Calculated properties

Ag6GaBi (Pmm2), -2.25% biaxial strain in the (001) plane
functional: DFT (PBE)
d_max from Ga to its first coordination shell: 3.093 Å
lattice strain perpendicular to the (001) planes: 2.978 %

ordered Sn₁.₅Ge₁.₅N₄ (P6̄)
functional: PET-OMAD-S+D3(BJ) (machine-learned potential)
C44: 51.59 GPa
Hill-averaged Poisson ratio: 0.260
empirically estimated Vickers hardness: 8.585 GPa
polycrystalline longitudinal sound velocity: 5.425 km s⁻¹
transverse acoustic velocity v_T in polycrystalline form: 3.092 km s⁻¹
Debye characteristic temperature from elastic data: 427.8 K

H (P63/mmc)
functional: r2SCAN meta-GGA
remark: doubtful: it includes the strain energy of another functional's geometry
relative energy vs. the I4/mmm polymorph: 1.46 meV atom⁻¹

ordered Zr₀.₁₂₅Ti₀.₈₇₅N (P2/m), uniaxially strained by +3.6% along [001]
functional: AM05
DOS within ~0.4 eV of E_F: 0.399 states/eV per atom

half-Heusler BiCoZr, uniaxially strained by +0.75% along [110]
functional: DFT-LDA
ΔE vs. the undeformed cell: 0.603 meV atom⁻¹
uniaxial normal stress (compression negative): 1.338 GPa

ordered InP₀.₅Sb₀.₅ (P4̄m2)
functional: MACE-MPA-0 (machine-learned potential)
formation enthalpy: -0.14 eV/atom

anti-Ruddlesden-Popper Na₄OI₂
functional: HSE06@PBE
theoretical lowest direct band-gap energy E_dir: 3.879 eV

ordered CdS₀.₃₇₅Se₀.₆₂₅ (C2/m)
functional: PET-MAD-S 1.6 (machine-learned potential)
remark: without LO-TO splitting
highest-frequency Γ mode without LO–TO splitting: 230 cm⁻¹